Simulation summary

MGGAC run on WLaN2 (P4/mmm) finished: density of states within about 0.4 eV of the Fermi level = 0.319 states/eV per atom